Simulation summary

Task: estimate the HSE06 result for Rh on Hf's site in monoclinic HfO2 in P21/c (net spin 1 μB at charge 0 and 0 μB at charge -1).
Answer: mass-weighted displacement ΔQ between the charge states (0/-1) 1.50 amu^½ Å and largest displacement of an atom between the charge states (0/-1) 0.11 Å

Q: What does HISS give for Ir at an interstitial site in 4H-CSi (total spin moment of 1 μB in the +2 charge state and 0 μB in the +1 charge state, with a metastable structure in the +1 charge state) (remark: one charge is never the lowest (negative U))?
A: The mass-weighted displacement ΔQ between the charge states (+2/+1) is 3.16 amu^½ Å and the largest displacement of an atom between the charge states (+2/+1) is 0.18 Å.